Computed values

Within DFT (PBE), the (001) surface of MgHg2 (C2/m) (13.5 Å film) (remark: doubtful: it includes the strain energy of another functional's geometry) is found to have a surface energy σ of 1.0 J m-2.
Within r2SCAN meta-GGA, the (010) surface of GeSi2N4 (P21/m) (5.9 Å film) (remark: doubtful: it includes the strain energy of another functional's geometry) is found to have a surface energy σ of 2.6 J m-2.
The (100) surface of MgGeO3 (C2/m) (18.5 Å film) was studied in revPBE (remark: doubtful: it includes the strain energy of another functional's geometry), where its surface energy σ equals 0.1 J m-2.
The (112̄0) surface of CdHgTe₂ (cadmium mercury telluride) (R3m) (9.4 Å thick film) was studied in DFT (PBE), where its surface energy σ equals 0.2 J m-2.
Within DFT (PBEsol), the (010) surface of NaHfGa₈ intermetallic (C2/m) (9.0 Å thick film) is found to have a surface energy σ of 0.7 J m-2.
The (100) surface of W₂MoSi₆ (tungsten molybdenum silicide) (Fmmm) (9.1 Å thick film) was studied in r2SCAN meta-GGA, where its surface energy σ equals 2.4 J m-2.
Within CHGNet 0.3.0 (machine-learned potential), the (101̄0) surface of PtTe₂ (platinum ditelluride) (P3̄m1) (10.5 Å thick film) is found to have a surface energy σ of 0.4 J m-2.
The (11-20) surface of Ga2CO (R3m) (6.6 Å film) was studied in r2SCAN meta-GGA, where its surface energy σ equals 1.3 J m-2.